Computed values

N/Nb(110) with 9.8 N atoms nm⁻² adsorbed on the originally clean surface, simulation cell with a 0.92 nm² cross-section parallel to the surface | r²SCAN+rVV10 (remark: a rebuilt layer, which a real surface needn't reach; from a provisional projection) | mean ICOHP of the intact Nb–Nb back bonds before modification, for surface Nb bonded to 1 N of the added atoms -1.86 eV | ⟨ICOHP⟩ of intact Nb–Nb backbonds, after modification, surface Nb with 1 added N -1.59 eV